Calculated properties

SrMg2F6 (P-31m) by DD-r2SCANH with spin-orbit coupling => computed bandgap energy 13.4 eV